First-principles data

* CuAu-I ordered InGaAs2 in P-4m2, Ge hopping between interstitial positions, an ordered alloy, path: the lowest for long-range travel within one plane, charge +2: DFT-r2SCAN (remark: not checked against measurements) migration barrier 1.03 eV
* reaction Al(N(CH3)2)2(dmap)* → Al(N(CH3)2)2* + dmap* on Al/Ni-terminated NiAl(110), dmap: 1-dimethylamino-2-propoxide: optB88-vdW//rev-vdW-DF2 (remark: this method puts whole depositions too far uphill) reaction energy with each species adsorbed separately 0.55 eV
* an isolated pair of neutral Co and I atoms, lowest electronic state found, head-on collision, by centre-of-mass energy: scalar-relativistic MP2 (remark: not checked against measurements) classical turning point at 1 eV 1.801 Å, classical turning point at 3 eV 1.726 Å, classical turning point at 10 eV 1.571 Å, classical turning point at 30 eV 1.360 Å, classical turning point at 100 eV 1.091 Å
* Ni lattice-matched in-plane to an Ti(0001) substrate: DFT-PBEsol (remark: the same calculation in r2SCAN+rVV10 missed its lab check on wetting; the slab's magnetism may be an artefact) energy cost per film atom of growing monolayer 1 from strain-free bulk metal (negative when wetting is favoured) -0.31 eV, energy change per atom on transferring metal from its unstrained bulk to monolayer 2 0.87 eV, energy change per atom on transferring metal from its unstrained bulk to monolayer 3 0.41 eV, formation energy of the first monolayer per unit area, from the bulk metal and the bare substrate -0.68 J/m2, energy released per atom on forming the first monolayer from free gas-phase atoms (positive if exothermic) 5.77 eV, energy per film atom to move the first monolayer from on top of the substrate to just below its top layer 0.21 eV
* hexagonal InN, Na at an interstitial site (Na_i): DD-RSH-CAM + a hydrogenic model with r²SCAN's band mass (remark: an unsure finite-size correction; a lower state may be missing; this method missed its lab check) (+1/0) donor level above the valence band 0.68 eV, (+1/0) donor level below the conduction band 0.00 eV
* (0001) slab in vacuum with 6 cation layers cleaved from bulk wurtzite AlN (space group P6_3mc), 2×2 supercell, 3 F⁻ adsorbed on the positive surface and as many H⁺ on the negative surface per 33 Å² cell: r²SCAN+rVV10 (remark: not checked against measurements) mean metal–ligand bond distance ⟨d⟩ in metal layer 1 numbered from the positive polar face 1.855 Å, mean metal–ligand bond distance ⟨d⟩ in metal layer 2 numbered from the positive polar face 1.892 Å, mean metal–ligand bond distance ⟨d⟩ in metal layer 3 numbered from the positive polar face 1.890 Å, mean metal–ligand bond distance ⟨d⟩ in metal layer 4 numbered from the positive polar face 1.890 Å, mean metal–ligand bond distance ⟨d⟩ in metal layer 5 numbered from the positive polar face 1.890 Å, mean metal–ligand bond distance ⟨d⟩ in metal layer 6 numbered from the positive polar face 1.876 Å
* cerium-doped HfO2, monoclinic P21/c polymorph, 6.25% cation-site doping, film constrained in plane to the (001) net of the polar phase, biaxially strained by -2%, own lowest-energy orientation, alloy modeled by one Hf30Ce2O64 SQS: DFT-PBEsol (remark: not checked against measurements) mean static k value at fixed strain 18.3, clamped out-of-plane static dielectric constant with the long axis normal to the film and the 2-fold axis in-plane 15.9, tr(ε∞)/3 5.14, smallest principal component of the clamped static dielectric tensor 15.5, ε2^S (static, ε1^S ≤ ε2^S ≤ ε3^S, principal values) 19.1, largest principal static εr at constant strain 20.4
* anatase TiO2 in I41/amd, N on O's site, charge +2, spin 1/2, about Cs symmetry, nucleus: Ti with 5 O at 1.84 to 1.96 Å and 1 N at 2.08 Å, 2.08 Å from the atom with the most spin: r²SCAN on HSE06 geometries (remark: this charge is never the stable one; in a test radical the isotropic part was over 25% off the all-electron value) A_iso(⁴⁷Ti) 3.98 MHz, dipolar hyperfine constant T for ⁴⁷Ti (A∥ = a_iso + 2T) 0.19 MHz
* bare W(110), reaction MoCl5 → MoCl4* + Cl* at a full inhibitor layer of pentanenitrile (bound by BuCN → C5H8N* + ½ H2; 2.7 per nm²), less one molecule per cell,, 1.48 nm² cell, gas at 10 Pa: transition-state theory on rev-vdW-DF2//r²SCAN+rVV10 (remark: not checked against measurements; from a constrained structure, not a true saddle; its electronic state is in doubt; other bonds change too; with estimated vibrations) log10(net TOF / s⁻¹) at 250 °C, without competing reactions 4.1, log10(net TOF / s⁻¹) at 400 °C, without competing reactions 4.1, log10(net TOF / s⁻¹) at 550 °C, without competing reactions 4.0
* YRhB4 in Pbam, r2SCAN structure, axes c < a < b: r²SCAN + Boltzmann transport with a constant mean free path (remark: not checked against measurements) three-axis-averaged transverse orbital Δρ/ρ(0) at Bℓ = 100 T nm (ℓ the mean free path) 1.5 %, three-axis-averaged transverse orbital Δρ/ρ(0) at Bℓ = 1000 T nm (ℓ the mean free path) 62 %, relative resistivity change from orbital motion in a longitudinal magnetic field, averaged over three axes at Bℓ = 100 T nm 0.58 %, relative resistivity change from orbital motion in a longitudinal magnetic field, averaged over three axes at Bℓ = 1000 T nm 12 %
* the reaction CH2N* → CH2* + N* on Si/Ti-terminated C54-TiSi2(131) (axes a < b < c): optB88-vdW//rev-vdW-DF2 (remark: not checked against measurements) reaction energy with each species adsorbed separately -0.58 eV
* a-InGaZnO (In:Ga:Zn = 5:1:3), In atom (neighbours O at 2.09, 2.10, 2.13 and 2.25 Å; H at 1.87 Å; nearest metal Ga at 2.99 Å; 1.87 Å from the defect) at an O vacancy holding two H (charge +2; as one H on metal and a hydroxyl; the missing O was bonded to 3 In and 1 Zn; nearest metals In at 2.1 Å, In at 2.1 Å, In at 2.6 Å, Zn at 2.7 Å and In at 3.6 Å): LAK ΔSCF on r²SCAN geometries (remark: not checked against measurements; a learned potential made the glass; includes a lasting rearrangement of the glass; without the cell's charged background, about 0.2 eV higher per unit of positive charge) In 3d core-level shift (CLS) from the mean In binding energy in the pristine film 0.32 eV